According to DFT (PBEsol), FeCoGe4 in #65 has a volume of 16.3 Å³ per atom. At the r²SCAN+rVV10 level, TiV2S4Se2 in #164 shows a volume of 19.2 Å³ per atom. At the DFT (PBEsol) level, Sr2TiGeO6 in #225 shows a volume of 11.4 Å³ per atom. According to BEEF-vdW, Ti6SnPb in #38 has a volume of 18.4 Å³ per atom. According to DFT (PBEsol), Sr2MgSb2 in #36 has a volume of 33.0 Å³ per atom. According to HSE06 hybrid DFT, Pd4SiGe in #74 has a volume of 14.9 Å³ per atom. At the PBE0 level, Cs2SrCl4 in #139 shows a volume of 40.1 Å³ per atom. At the PET-OMAD-S (machine-learned potential) level, Zr4RuCu in #65 ((100) plane strained biaxially by +1%) shows a volume of 18.8 Å³ per atom.